{"compound": "Si diffusion in bulk Al", "method": "r2SCAN", "remark": "this method missed its lab check", "Em(Si_Al–V_Al) [eV]": 0.69}